formula & symmetry & system & functional & remark & result \\
\hline
Ba$_2$HfO$_4$ & No. 139 & substitutional Lu on the Hf site, 1 in 5 & PBEsol & doubtful & net spin moment of the cell 0.938 μB \\
O$_2$Pu & No. 225 & neutral interstitial O, 24-atom cell & PBEsol & - & net spin moment of the cell 30 μB; largest spin moment on one atom 3.651 μB \\
AmCO$_5$Rb & No. 194 & neutral C vacancy, 48-atom cell & PBEsol & - & net spin moment of the cell 20 μB; largest spin moment on one atom 3.170 μB \\
FeLa$_2$LiO$_6$ & No. 148 & substitutional Al on the O site, 1 in 24 & mBEEF & not the ground state & net spin moment of the cell 17 μB; largest spin moment on one atom 4.040 μB \\
δ-Al$_3$Pd$_2$ & No. 164 & substitutional vanadium on the Al site (6-fold site), 1 in 18 & HSEsol & doubtful & net spin moment of the cell 2.835 μB \\
In$_4$MgO$_8$Zn & No. 160 & substitutional Cd on the In site (4-fold site), 25% Cd & r²SCAN+D4 & - & net spin moment of the cell 1 μB; largest spin moment on one atom 0.155 μB \\
Bi2O2Se & I4/mmm & Ru substituting for Bi, 10% Ru & LDA & - & net spin moment of the cell 1 μB; largest spin moment on one atom 0.781 μB \\
BaMnO$_7$P$_2$ & No. 2 & neutral P on the Mn site, 44-atom cell & r²SCAN & - & net spin moment of the cell 16 μB; largest spin moment on one atom 4.373 μB \\
Al$_2$As$_7$In$_5$ & No. 119 & substitutional Zn on the In site (site 1 of 3), 1 in 10 & PBEsol & doubtful & net spin moment of the cell 0.336 μB; largest spin moment on one atom 0.042 μB \\
LaNi4Cu & P-6m2 & Au substituting for Cu, 1 in 6 & r²SCAN & doubtful: two programs disagree under PBEsol & net spin moment of the cell 6.554 μB \\
scheelite-type BaO$_4$W & No. 88 & substitutional Ag on the W site, 1 in 4 & PBEsol & - & net spin moment of the cell 3 μB; largest spin moment on one atom 0.548 μB \\
Co25Pb2 & R-3m & far pair & r²SCAN & doubtful & net spin moment of the cell 45.28 μB; interaction energy of the pair (negative for attraction) -0.112 eV \\
Cl$_6$Na$_2$PbSr & No. 146 & neutral Na vacancy (site 1 of 2), 40-atom cell & r²SCAN+rVV10 & - & net spin moment of the cell 1 μB; largest spin moment on one atom 0.056 μB \\
Sb2Te5 & - & neutral Sb-on-Te antisite (4-fold site) in a sheet, 35-atom cell & r²SCAN & doubtful & net spin moment of the cell 1 μB \\
AsGaIn$_4$P$_4$ & No. 119 & neutral In vacancy (next to 4 P), 30-atom cell & PBEsol & doubtful & net spin moment of the cell 0.381 μB; largest spin moment on one atom 0.067 μB \\
Al$_5$As$_4$N & No. 8 & neutral Al vacancy (site 1 of 5), 30-atom cell & PBEsol & doubtful & net spin moment of the cell 0.261 μB; largest spin moment on one atom 0.031 μB \\
Al$_4$CoNi$_3$ & No. 65 & substitutional Zn on the Al site, 4.17% Zn & PBEsol & doubtful & net spin moment of the cell 2.404 μB \\
6H-SZn & No. 186 & substitutional Zr on the Zn site (site 3 of 3), 1 in 18 & r²SCAN & doubtful & net spin moment of the cell 2.001 μB; largest spin moment on one atom 1.138 μB \\
Ruddlesden–Popper O$_{10}$Sr$_4$Ti$_3$ & - & substitutional Y on the Sr site (9-fold site), 25% Y & r²SCAN & doubtful & net spin moment of the cell 0.360 μB; largest spin moment on one atom 0.131 μB \\
Cl$_2$Cs & No. 2 & neutral Cl vacancy (1-fold site), 30-atom cell & r²SCAN & - & net spin moment of the cell 1 μB; largest spin moment on one atom 0.418 μB \\
MnSe & No. 119 & substitutional Fe on the Mn site, 1 in 16 & r²SCAN & - & net spin moment of the cell 1 μB; largest spin moment on one atom 4.384 μB \\
β-GaN & - & substitutional Ni on the Ga site, 1 in 16 & r²SCAN & - & net spin moment of the cell 3 μB; largest spin moment on one atom 1.750 μB \\
AlN & No. 225 & substitutional Cl on the N site, 12.5% Cl & MS2 & doubtful & net spin moment of the cell 0.336 μB; largest spin moment on one atom 0.021 μB \\
GaN$_6$Sc$_3$Y$_2$ & No. 12 & neutral Sc vacancy (site 1 of 2), 36-atom cell & DD-RSH-CAM & doubtful & net spin moment of the cell 1 μB \\
Pd$_2$Pt$_9$V & No. 123 & substitutional Fe on the vanadium site, 1 in 4 & PBEsol & doubtful & net spin moment of the cell 4.663 μB \\
Cd7ZnSe5Te3 & P3m1 & Bi substituting for Se (site 3 of 5), 1 in 15 & r²SCAN+rVV10 & doubtful & net spin moment of the cell 0.397 μB; largest spin moment on one atom 0.111 μB \\
delafossite YCuO2 & R-3m & Cd substituting for Cu, 1 in 7 & r²SCAN+rVV10 & - & net spin moment of the cell 0.982 μB; largest spin moment on one atom 0.119 μB \\
CuF$_6$Ge & No. 2 & neutral Cu vacancy, 32-atom cell & r²SCAN+D3(BJ)-ATM & - & net spin moment of the cell 5 μB; largest spin moment on one atom 1.204 μB \\
F$_6$SrTi & No. 225 & substitutional vanadium on the Ti site, 1 in 4 & EV93 & - & net spin moment of the cell 1 μB; largest spin moment on one atom 0.996 μB \\
Cd$_5$S$_6$Zn & No. 6 & neutral Cd vacancy (site 4 of 5), 24-atom cell & LDA & doubtful: the moment doesn't fit the electron count, so bands are partly filled on this k-mesh & net spin moment of the cell 0.559 μB; largest spin moment on one atom 0.089 μB \\
Hf$_2$Se$_8$SnZr & No. 156 & substitutional Bi on the Sn site, 1 in 4 & mBEEF & doubtful: the moment doesn't fit the electron count, so bands are partly filled on this k-mesh & net spin moment of the cell 0.556 μB; largest spin moment on one atom 0.052 μB \\
F$_5$MnSr & No. 15 & substitutional Cd on the Mn site, 1 in 4 & r²SCAN & not the ground state & net spin moment of the cell 11 μB; largest spin moment on one atom 3.156 μB \\